Simulation summary

Calculations on an inhibitor layer of 2,2,6,6-tetramethyl-3,5-heptanedione (enol) (bound by Hthd → C11H19O2* + ½ H2) on bare TiN(100) (1.78 nm² cell) with RPBE//r2SCAN+rVV10 (remark: r2SCAN+rVV10 missed its lab check on layers' densities and losses) yield a full-layer coverage, until sites run out or further molecules gain over 1.5 eV less than the first of 1.7 molecules per nm².
With transition-state theory on rev-vdW-DF2//r2SCAN+rVV10, we obtain for the reaction C5H9O2* + H2O → tBuCOOH + OH* at a full inhibitor layer of pivalic acid (bound by tBuCOOH → C5H9O2* + ½ H2; 3.8 per nm²) on clean (0001) surface of ruthenium (1.57 nm² supercell, gas pressure 10 Pa) (remark: r2SCAN+rVV10 missed its lab check on layers' densities and losses; the loss may only thin the layer; with estimated vibrations) a common logarithm of the net per-site reaction rate in s⁻¹ at 150 °C, competition from other reactions ignored of -2.2, a common logarithm of the net per-site reaction rate in s⁻¹ at 250 °C, competition from other reactions ignored of -0.5, a common logarithm of the net per-site reaction rate in s⁻¹ at 350 °C, competition from other reactions ignored of 0.5 and a common logarithm of the net per-site reaction rate in s⁻¹ at 450 °C, competition from other reactions ignored of 0.9.
Calculations on the reaction Mo(CO)2(NO)* + H2 → Mo(CO)(NO)(H2)* + CO on methylated amorphous SiO2 (a model of SiOCH), with 2.8 Si-CH3 and 1.4 OH per nm², carrying the product of O-H* + Mo(MeCp)(CO)2(NO) → O-Mo(CO)2(NO)* + MeCpH (1.45 nm² cell) with HSE06-D3(BJ)//r2SCAN+rVV10 (remark: not checked against measurements; one patch of a glass that a learned potential made; the slab may have a lower form) yield a ΔE_rxn (separated reactants → adsorbed products) of 1.11 eV, an energy of the separated products relative to the separated reactants of 1.22 eV and a reaction energy for desorption of the gaseous product of 0.11 eV.
Calculations on the reaction [C4H9S]* + Ru(PhEt)(Et-chd) → [C4H9S]Ru(PhEt)* + Et-chd (Ru(PhEt)(Et-chd) = (1-ethyl-1,4-cyclohexadiene)(ethylbenzene)ruthenium) at a full inhibitor layer of butanethiol (bound by BuSH → C4H9S* + ½ H2; 6.1 per nm²), less one molecule per cell, on clean (111) surface of copper (in-plane cell area 1.48 nm²) with rev-vdW-DF2//r2SCAN+rVV10 (remark: not checked against measurements; from a constrained structure, not a true saddle; its electronic state is in doubt) yield a transition-state level, with the zero of energy at the separated reactants of 3.63 eV and a barrier height measured from the adsorbed state of 4.23 eV.